Formula & Space group & System & Method & Result \\
\hline
Cu & Fm-3m, cubic & Co-O pair (Co on Cu's site and interstitial O), 108-site supercell, 4.04 Å apart, sharing 1 host neighbour, O beside 6 Cu & DFT-r2SCAN & change in the relaxation volume on pairing -0.2 Å³; largest displacement of a host atom 0.18 Å; Bader charge of Co 0.20 e; shortest Co-Cu distance 2.44 Å; displacement of Co off the lattice site 0.04 Å; Bader charge of O -1.14 e \\
Mo & Im-3m, cubic & Mn-N pair (Mn on Mo's site and interstitial N), 108-site supercell, 2.16 Å apart, sharing 4 host neighbours, N beside 5 Mo & DFT-r2SCAN & change in the relaxation volume on pairing 0.4 Å³; largest displacement of a host atom 0.35 Å; Bader charge of Mn 0.43 e; shortest Mn-Mo distance 2.77 Å; displacement of Mn off the lattice site 0.08 Å; Bader charge of N -1.51 e \\